First-principles data

Formula, Space group, Case, Functional, Remark, Result
In2Ga5Sb7, Cm, -, PBEsol, -, formation energy -0.10 eV per atom
trigonal Rh2Pd7, P-31m, "Pd(Rh)⁰ center, 27-atom simulation cell, Pd-rich chemical potentials", HSE06, doubtful: it includes the strain energy of another functional's geometry, formation energy 0.04 eV